Calculated properties

LDA gives KO$_{3}$Pb$_{2}$Rb in R$\bar{3}$m a mass density of 6.316 g/cm³, a ⟨d$_{NN}$⟩ of 2.380 Å, a cell length a of 6.154 Å, a c of 14.11 Å and a ⟨d$_{NN}$⟩ (Pb site, 3-fold coordination) of 2.127 Å. PBE+D3(BJ) gives FNbP in P$\bar{6}$m2 a mass density of 5.112 g/cm³, a ⟨d$_{NN}$⟩ of 2.415 Å, a cell length a of 2.895 Å, a c of 12.79 Å and a ⟨d$_{NN}$⟩ (F site, 3-fold coordination) of 2.237 Å. PBE predicts that CrMo$_{4}$N$_{6}$Zr in P3m1 has a mass density of 8.312 g/cm³, a ⟨d$_{NN}$⟩ of 2.156 Å, a cell length a of 2.889 Å, a c of 16.89 Å and a ⟨d$_{NN}$⟩ (Zr site, 6-fold coordination) of 2.305 Å. r2SCAN predicts that HfO$_{9}$Sn$_{2}$Sr$_{3}$ in P4/mmm has a mass density of 6.705 g/cm³, a ⟨d$_{NN}$⟩ of 2.203 Å, a cell length a of 4.086 Å, a c of 12.21 Å and a ⟨d$_{NN}$⟩ (Sn site, 6-fold coordination) of 2.038 Å. PBEsol predicts that Cs$_{2}$GeI$_{6}$ in Fm$\bar{3}$m (uniaxial strain ε = -1.2% along [110]) has a mass density of 5.035 g/cm³, a ⟨d$_{NN}$⟩ of 3.031 Å, a shortest bond length from Ge to its first coordination sphere of 2.766 Å and a maximum first-shell bond length around germanium of 2.770 Å. PBEsol predicts that BiNNa$_{6}$ in P$\bar{6}$m2 has a mass density of 3.109 g/cm³, a ⟨d$_{NN}$⟩ of 2.698 Å, a cell length a of 5.059 Å, a c of 8.699 Å and a ⟨d$_{NN}$⟩ (Bi site, 5-fold coordination) of 2.953 Å. PBEsol gives Al$_{3}$AsP$_{2}$ in Imm2 a mass density of 2.841 g/cm³, a ⟨d$_{NN}$⟩ of 2.381 Å, a cell length a of 3.918 Å, a lattice constant b of 11.74 Å, a c of 5.533 Å and a ⟨d$_{NN}$⟩ (Al site, 4-fold coordination) of 2.398 Å. PBEsol predicts that AlHg$_{4}$Sr$_{5}$ in P4/mmm has a mass density of 6.960 g/cm³, a ⟨d$_{NN}$⟩ of 3.393 Å, a cell length a of 3.933 Å and a mean first-shell distance at the Hg site of 3.547 Å. PBEsol gives CoMo in R$\bar{3}$m (remark: not the ground state) a mass density of 10.02 g/cm³, a ⟨d$_{NN}$⟩ of 2.615 Å, a cell length a of 2.642 Å, a c of 12.74 Å and a ⟨d$_{NN}$⟩ (Mo site, 12-fold coordination) of 2.628 Å. PBEsol gives LaAuCdCu in F-43m a mass density of 10.11 g/cm³, a ⟨d$_{NN}$⟩ of 3.011 Å, a cell length a of 6.953 Å and a ⟨d$_{NN}$⟩ (Au site, 8-fold coordination) of 3.011 Å. r2SCAN gives CaO$_{6}$SrTi$_{2}$ in Fm$\bar{3}$m a mass density of 4.517 g/cm³, a ⟨d$_{NN}$⟩ of 2.104 Å, a cell length a of 7.773 Å and a ⟨d$_{NN}$⟩ (Ca site, 12-fold coordination) of 2.748 Å. PBE predicts that BaHfO$_{6}$SrZr in Pmmm has a mass density of 6.697 g/cm³, a ⟨d$_{NN}$⟩ of 2.258 Å, a cell length a of 4.182 Å, a lattice constant b of 5.916 Å, a c of 5.919 Å and a ⟨d$_{NN}$⟩ (Zr site, 5-fold coordination) of 2.098 Å.